First-principles data

uncovered (110) face of molybdenum, surface Mo atom (bonded to 10 Mo, and to N of the adsorbate; level with the adsorbate-free surface's top heavy atom; one of 2 alike) beside intact adsorbed NO, areal coverage of 0.89 per square nanometer
functional: r2SCAN+rVV10
length of the shortest molybdenum–molybdenum bond: 2.67 Å
longest Mo–Mo bond length: 3.29 Å
Mo–N bond length to the adsorbate: 1.98 Å

AlMo3 (space group No. 223), randomly distributed substitutional Al on Mo sites, 8% of Mo sites, equivalent to 6.2 per 100 total lattice sites, no thermal vibrations, isotropic average
functional: PBEsol + Kubo-Greenwood
remark: not checked against measurements
residual electrical resistivity: 128 μΩ cm
ρ_res/c (c = defect concentration): 20 μΩ cm per % of sites